Simulation summary

| crystal | symmetry | functional | result | measured |
|---|---|---|---|---|
| Ba3(BO3)2 | C2/m | r2SCAN shifted to the HSE06 gap | RI at 589 nm (11° from the c axis) 1.74; b-axis refractive index at 589 nm 1.79; n(589 nm) at 17° from the a axis 1.81 | Ba3(BO3)2 (phase not stated): refractive index 1.768 (at 589 nm, greatest principal value) |
| Fe2ScOsO8 | Cmmm | r2SCAN+U shifted to the HSE06 gap | refractive index n_a at 589 nm 3.41; b-axis refractive index at 589 nm 3.63; refractive index for 589 nm light polarised parallel to the c-axis 3.41 | - |
| InGa2Cl7 | Pna21 | r2SCAN+rVV10 shifted to the HSE06 gap | refractive index n_a at 589 nm 1.89; b-axis refractive index at 589 nm 1.88; refractive index for 589 nm light polarised parallel to the c-axis 1.87 | - |
| ordered CsI0.25Cl0.75 | Cmmm | r2SCAN+rVV10 shifted to the HSE06 gap | refractive index n_a at 589 nm 1.65; b-axis refractive index at 589 nm 1.64; refractive index for 589 nm light polarised parallel to the c-axis 1.64 | - |
| C12H17BO4S | P-1 | r2SCAN+rVV10 shifted to the HSE06 gap | n(589 nm) at 57° from the a axis 1.55; principal refractive index at 589 nm (21° from b) 1.76; n(589 nm) at 33° from the a axis 1.81 | - |
| Sr2CoRuO6 | C2/m | r2SCAN+U shifted to the HSE06 gap | b-axis refractive index at 589 nm 2.67; n(589 nm) at 3° from the a axis 2.69; index of refraction at 589 nm almost perpendicular to the ab-plane 3.52 | - |
| Cu2BeSiTe4 | I-42m | r2SCAN+rVV10 shifted to the HSE06 gap | index of refraction at 589 nm for light polarized perpendicular to the c-axis 3.10; refractive index for 589 nm light polarised parallel to the c-axis 3.54 | - |
| LiCa2Zn2P3 | P63/mmc | r2SCAN shifted to the HSE06 gap | index of refraction at 589 nm for light polarized perpendicular to the c-axis 3.21; refractive index for 589 nm light polarised parallel to the c-axis 3.29 | - |